DFT results

Calculations on the reactant complex of the gas-phase ligand exchange WH3(O)Cl + AlH3 → WH4(O) + AlH2Cl (singlet) with PBE0-D3(BJ)//ωB97X-D3(BJ) (ωB97X-V for some structures) (remark: not checked against measurements) yield an enthalpy at 298 K relative to the separated reactants of -124.2 kJ/mol. Calculations on a free-standing (001) slab of polar orthorhombic (Pca21) Hf₀.₅Zr₀.₅O₂ with 6 cation layers (polar axis c, Hf and Zr in alternate planes, with 1 H2O taken up on each face per 26 Å² cell, faces named by its polarization as cut) with r2SCAN+rVV10 (remark: not checked against measurements; the film left that phase as it relaxed, and what it became depends on the search) yield an excess energy per surface area (mean of both faces, relative to the crystal and free H2O at 0 K) of 0.649 J/m². With PBEsol ΔSCF on r2SCAN+rVV10 geometries, we obtain for a C atom (in C3H9O2Si; bonded to 3 H and Si) of the adsorbed product of the step O-H* + SiMe(OMe)3 → O-SiMe(OMe)2* + MeOH on α-cristobalite SiO₂ (101) with silanol number αOH = 4.9 nm⁻² (single silanols) (coverage 0.61 per nm²) (remark: not checked against measurements; the product may have lower forms) a core-level C 1s binding-energy shift (relative to C bonded to 3 H and Si in gaseous SiMe(OMe)3) of 0.46 eV. With r2SCAN + T-matrix and Boltzmann transport, we obtain for a Cr substitutional on Al in wurtzite AlN (space group P6₃mc) (charge -1, 4 unpaired electrons, no free-carrier scattering, 1e20 defects/cm³, averaged over directions) (remark: this method missed its lab check on dopants that give free carriers; the defect's scattering is probably a little low; leaves out scattering by the defect's spin or reorientation) a lattice thermal conductivity at 300 K (free paths limited by boundaries to 20 nm) of 28.8 W/(m K), a lattice thermal conductivity at 300 K (free paths limited by boundaries to 100 nm) of 58.9 W/(m K) and a lattice thermal conductivity at 300 K (free paths limited by boundaries to 1000 nm) of 90.3 W/(m K). With ωB97M-V/C-PCM//B3LYP-D4, we obtain for aqueous-phase scission of the indium–oxygen bond in InCl₂(H₂O)-OIn(OH)₂(H₂O) (a molecular model for In₂O₃) by the F⁻ ion (3 further explicit waters, etchant at 1 mol/L, a path on which the metal first binds the new group) (remark: this method missed its lab check; the change with temperature is unreliable; the metal has fewer neighbors than in many solids, so may react far more easily than its film; the metal may hold too few waters; ωB97M-V's barriers on metals are below measured ones; forms with a further bridge, which can be much lower, were left out) a log10 of the Eyring rate per bond in s⁻¹ (80 °C, 1 mol/L of etchant) of 5.3. With r2SCAN with semicore states, we obtain for an O atom (bonded to 4 In at 2.07 to 2.30 Å) in amorphous In-Zn oxide (In:Zn = 2:1) (defect-free, quenched sample 3) (remark: such values missed their lab check; a learned potential made the glass) a quadrupole coupling C_Q of ¹⁷O of -2.67 MHz. Calculations on a surface O atom (bonded to 2 Hf, and to Si of the adsorbate; 0.7 Å below the adsorbate-free surface's top heavy atom; one of 2 alike) beside the adsorbed product of the step O-H* + Si2Cl6 → O-Si(SiCl3)Cl2* + HCl (SiCl3 = trichlorosilyl) on hydroxylated monoclinic HfO2(001), with 7.6 bridging OH per nm² (coverage 0.95 per nm²) with r2SCAN ΔSCF on r2SCAN+rVV10 geometries (remark: its lab check passed, but had no case like this; the product may have lower forms) yield a core-level O 1s binding energy (from the vacuum level of the adsorbate-free surface, calibrated to one measured line) of 535.54 eV, a core-level O 1s binding-energy shift (relative to the substrate's own line) of 0.24 eV, an initial-state part of the O 1s shift (relative to the substrate's own line) of -0.17 eV and a final-state (screening) part of the O 1s shift (relative to the substrate's own line) of 0.41 eV. Calculations on N-vacancy defect near the interface between Al₂SiO₅ and GaN(0001) (6.1 Å into the GaN from interface 2, the N face, (000-1), of GaN against Al2SiO5, at a site bonded to 4 Ga) with HSE06 (remark: one site in one model) yield a net spin moment (charge state 0) of 1 μB, a shortest distance across the vacancy, Ga-Ga (charge state 0) of 2.89 Å and a largest Hirshfeld spin of one atom, on Ga (charge state 0) of 0.15 μB.